formula & symmetry & system & functional & E_vac − E_F [eV] \\
\hline
Hf3HgB5H & P-3m1 & (0001) surface & DFT (r2SCAN) & 3.90 \\
Ni20InSn2B6 (110) & Fm-3m & spin-restricted & DFT (r2SCAN) & 4.75 \\
LiCu3Co6O12 (11-20) & P-31m & - & DFT (r2SCAN) & 6.00 \\
RbSc7Ta2B16O2 (0001) & R-3m & - & r2SCAN+rVV10 & 2.73 \\